Simulation summary

LaScTiIr2 (I-4m2), Lu substituting for Sc, 1 in 5 / PBEsol / ΔE$_{sub}$: 0.42 eV
trigonal Pt$_2$Al$_3$ (P-3m1, trigonal), tantalum dopant on an aluminum site (TaAl) (6-fold site), site fraction 1/18 / PBEsol / ΔE$_{sub}$: 2.33 eV
GdIr2 (Fd-3m), Hf substituting for Gd, 1 in 8 / HSE06 / ΔE$_{sub}$: 0.42 eV
cubic Ta (Im-3m, cubic), substitutional cobalt (CoTa), site fraction 1/32 / optB88-vdW (remark: doubtful: it includes the strain energy of another functional's geometry) / ΔE$_{sub}$: -0.04 eV
triclinic ZnIn$_4$Ga$_5$ (P1, triclinic), germanium dopant on a gallium site (GeGa) (site 2 of 5), site fraction 1/15 / BEEF-vdW (remark: doubtful: it includes the strain energy of another functional's geometry) / ΔE$_{sub}$: 0.21 eV
Ti3MoSi4 (Pmmm), W substituting for Mo, 1 in 4 / PBEsol / ΔE$_{sub}$: 0.43 eV
trigonal IrSn (P-3m1, trigonal), lead dopant on an iridium site (PbIr), site fraction 1/18 / r2SCAN (remark: doubtful) / ΔE$_{sub}$: 1.88 eV
tetragonal Sr$_2$CaInN (P4/mmm, tetragonal), hafnium dopant on a strontium site (HfSr), site fraction 1/12 / HSE06 / ΔE$_{sub}$: -1.60 eV